Computed values

compound	symmetry	system	functional	computed band gap [eV]	lab value
Al₃InMg₂O₈	Cm	at the lattice parameters of Mg₂Al₃GaO₈	DFT (r2SCAN)	4.55	-
3R-MoS2	R3m	-	HSE06+D3(BJ)	1.42	-
AuMgPtSc	F-43m	-	hybrid DFT (HSE06)	0.00	-
STe₅Zr₃	P3m1	-	hybrid DFT (HSE06)	0.00	-
AuGaHf	F-43m	-	MS2	0.58	-
HfS₄Sc₂	Cmmm	-	DFT (r2SCAN)	0.00	-
KMgO₂Rb	I4mm	-	hybrid DFT (HSE06)	2.14	-
AuCZr₂	P6₃/mmc	-	HISS	0.00	-
LaCu2Ga3	P6/mmm	-	hybrid DFT (HSE06)	0.00	-
ordered In₀.₅Al₀.₅N	R-3m	under biaxial strain of +1.6% in the (11-20) plane, other dimensions fixed	mTASK	2.67	In0.5Al0.5N (alloy, wurtzite, P63mc): optical gap = 2.56 eV (film, sputtered on sapphire, degenerate n-type 10^20-10^21 cm-3, Burstein-Moss shifted)
Cu₂TaZn₃	P4/mmm	-	vdW-DF2	0.00	-
AlCuInZr	Pmmm	-	hybrid DFT (HSE06)	0.00	-
1T-hafnium(IV) selenide	P-3m1	ε_[0001] = -0.5%, uniaxial	LDA (VWN)	0.35	unstrained HfSe2 (CdI2 type, P-3m1): band gap = 1.13 eV (indirect, optical absorption)
IrMnPtV	Pmmm	-	PBEsol+DMFT	0.00	-
LaRu	Pm-3m	-	hybrid DFT (HSE06)	0.00	-
CSn₇	Pmm2	+1.5% strain along the [001] axis, no transverse cell relaxation	hybrid DFT (HSE06)	0.00	-
BiCaN	Pmmn	-	mTASK	0.00	-
ordered Ga₀.₅Al₀.₅Sb	R3m	-	HSE12s	1.02	-
GePtTi	P-6m2	-	PBEsol+DMFT	0.00	-
L21 GeNi₂Zn	-	-	hybrid DFT (HSE06)	0.00	-
Bi₄S₃Sb₂	P-3m1	ε_biax = +0.75% in the (0001) plane	DD-r²SCANH	0.66	-
RhS₂Te	C2/m	ε_biax = +0.8% in the (001) plane	hybrid DFT (HSE06)	0.00	-
CsSbSn	P3m1	-	hybrid DFT (HSE06)	0.44	-
orthorhombic dicadmium stannate	-	ε_biax = +2.4% in the (100) plane	GW (G0W0@r²SCAN)	1.57	-
AuPtRuTi	Pmmm	at the lattice parameters of TiRuIrPt	hybrid DFT (HSE06)	0.00	-
AgGeS₂Se	C2/m	-	HSE12s	0.00	-
strontium trisulfide (SrS₃)	Aea2	at the lattice parameters of BaS₃	hybrid DFT (HSE06)	2.30	-
BiF₆Tl	R-3	ε_biax = +2.4% in the (10-10) plane	WC	2.13	-
Br₄CaRa	C2/m	-	DFT (PBEsol)	3.85	-
Cd₂HgS₄Zn	P-42m	-	rSCAN	1.18	-
InMnO₃	P6₃/mmc	under an applied pressure of 3 GPa	DFT (r2SCAN)	0.00	-
As₃Cd₂SbSn₂	C2	-	DFT (r2SCAN)	0.00	-